{"formula": "MnLaSrO₄", "sg": "I4mm", "xc": "r2SCAN", "calculated density [g/cm³]": 6.10, "decomposition energy ΔEd (compound minus competing phases) [meV/atom]": -1, "atomisation energy per atom [eV per atom]": 5.92, "density of states at the Fermi level [per eV per atom]": 0.14}
{"formula": "TiVB₂O₆", "sg": "R3̄", "xc": "HSE06", "theoretical minimum direct energy gap [eV]": 1.59, "calculated density [g/cm³]": 3.87}
{"formula": "AlK₅Te₄", "sg": "Pmmn", "xc": "r2SCAN+rVV10", "net magnetic moment μ [μB per atom]": 0.00}
{"formula": "LiCa2AuN2", "sg": "P42/mnm", "xc": "r2SCAN", "formation energy [eV per atom]": -0.76}
{"formula": "Li2AgF4", "sg": "I4/mmm", "xc": "r2SCAN", "calculated density [g/cm³]": 4.01, "decomposition energy ΔEd (compound minus competing phases) [meV/atom]": 109, "atomisation energy per atom [eV per atom]": 3.64}
{"formula": "Cu₂Ni₆Co₉Y₂", "sg": "C2/m", "case": "double counting: fixed, kelvin: 600", "xc": "PBEsol+DMFT at 600 K with a fixed double counting, paramagnetic", "DMFT gap in the paramagnetic phase [eV]": 0.0, "DMFT mass renormalization": 2.1, "DMFT electronic specific heat coefficient per formula unit [mJ/(mol K²)]": 310.2, "maximum persistent local magnetic moment along one axis in the paramagnetic state (DMFT) [Bohr magnetons]": 0.8, "largest DMFT instantaneous on-site magnetic moment (z component) [Bohr magnetons]": 1.60}
{"formula": "AuCuPdMg", "sg": "P4/nmm", "xc": "r2SCAN", "calculated density [g/cm³]": 10.79, "atomisation energy per atom [eV per atom]": 3.68, "density of states at the Fermi level [per eV per atom]": 0.265}
{"formula": "Be₁₈Co₂Fe₂Mo", "sg": "Fd3̄m", "xc": "r2SCAN", "calculated density [g/cm³]": 3.95, "atomisation energy per atom [eV per atom]": 4.16, "density of states at the Fermi level [per eV per atom]": 0.238}